Calculated properties

r²SCAN predicts that RhPd2Sb6 [P-31m] has a color coordinate L* of 83, a redness (a*) of 0.00, a CIELAB b* (+ yellow, − blue) of -1 and a colour coordinate C* (CIELAB) of 1.
r²SCAN predicts that PuPtH6 [R-3m] has a color coordinate L* of 43, a redness (a*) of 7, a CIELAB b* (+ yellow, − blue) of -1 and a colour coordinate C* (CIELAB) of 7.